zircon-type HfSiO<sub>4</sub>, B<sub>Si</sub> by r²SCAN => shortest B–O separation, defect charge +1 1.39 angstrom, B off-site displacement, q = +1 0.50 angstrom, shortest B–O separation, defect charge 0 1.46 angstrom, B off-site displacement, q = 0 0.14 angstrom
HfZrO4 [P-1], B on O's site, an ordered alloy, on the 2i site with 1 Hf + 2 Zr + 1 O neighbours at a mean 2.20 Å by r²SCAN => shortest B–O separation, defect charge -1 1.55 angstrom, B off-site displacement, q = -1 1.16 angstrom, shortest B–Zr separation, defect charge -3 2.15 angstrom, B off-site displacement, q = -3 0.87 angstrom
trigonal YOF, B<sub>F</sub> by DD-RSH-CAM => shortest B–O separation, defect charge +4 1.37 angstrom, B off-site displacement, q = +4 1.52 angstrom, shortest B–O separation, defect charge +2 1.39 angstrom, B off-site displacement, q = +2 0.89 angstrom, shortest B–O separation, defect charge +1 1.34 angstrom, B off-site displacement, q = +1 0.91 angstrom
LiNbO3-type TaLiO<sub>3</sub>, B<sub>i</sub> by HSE => shortest B–O separation, defect charge +3 1.35 angstrom, shortest B–O separation, defect charge +1 1.48 angstrom, shortest B–O separation, defect charge -1 1.41 angstrom
paratellurite (TeO<sub>2</sub>), B<sub>O</sub> by r²SCAN (remark: this charge state isn't settled) => shortest B–O separation, defect charge +5 1.36 angstrom, B off-site displacement, q = +5 2.03 angstrom, shortest B–O separation, defect charge +3 1.38 angstrom, B off-site displacement, q = +3 2.33 angstrom, shortest B–O separation, defect charge +1 1.38 angstrom, B off-site displacement, q = +1 2.47 angstrom
cubic SrTiO3 [Pm-3m], interstitial B by DD-RSH-CAM => shortest B–O separation, defect charge +3 1.35 angstrom
Si2ON2 [Cmc21], interstitial B by HSE => shortest B–O separation, defect charge +3 1.33 angstrom, shortest B–O separation, defect charge +2 1.49 angstrom, shortest B–N separation, defect charge +1 1.40 angstrom, shortest B–O separation, defect charge 0 1.24 angstrom, shortest B–O separation, defect charge -1 1.28 angstrom, shortest B–O separation, defect charge -2 1.42 angstrom
ferroelectric NbLiO<sub>3</sub>, B<sub>Li</sub> by DD-RSH-CAM => shortest B–O separation, defect charge +2 1.40 angstrom, B off-site displacement, q = +2 0.70 angstrom, shortest B–O separation, defect charge +1 1.39 angstrom, B off-site displacement, q = +1 0.67 angstrom, shortest B–O separation, defect charge 0 1.44 angstrom, B off-site displacement, q = 0 1.91 angstrom
ZrO2 [P42/nmc], B on Zr's site by DD-RSH-CAM => shortest B–O separation, defect charge +3 1.37 angstrom, B off-site displacement, q = +3 1.26 angstrom, shortest B–O separation, defect charge -1 1.34 angstrom, B off-site displacement, q = -1 1.39 angstrom
Al<sub>2</sub>MgO<sub>4</sub> spinel [Fd-3m], B<sub>Al</sub> by HSE (remark: this charge state isn't settled) => shortest B–O separation, defect charge +3 1.47 angstrom, B off-site displacement, q = +3 0.64 angstrom, shortest B–O separation, defect charge +2 1.46 angstrom, B off-site displacement, q = +2 0.61 angstrom, shortest B–O separation, defect charge +1 1.40 angstrom, B off-site displacement, q = +1 0.92 angstrom
B-Ta<sub>2</sub>O<sub>5</sub> [C2/c], B<sub>i</sub> by HSE (remark: this charge state isn't settled) => shortest B–O separation, defect charge +3 1.38 angstrom, shortest B–O separation, defect charge +2 1.37 angstrom
cubic Sc<sub>2</sub>O<sub>3</sub> [Ia-3], B<sub>Sc</sub>, 24d Wyckoff site with 6 oxygen neighbors, average site–O distance 2.12 Å by DD-RSH-CAM => shortest B–O separation, defect charge 0 1.40 angstrom, B off-site displacement, q = 0 1.02 angstrom, shortest B–O separation, defect charge -2 1.38 angstrom, B off-site displacement, q = -2 1.54 angstrom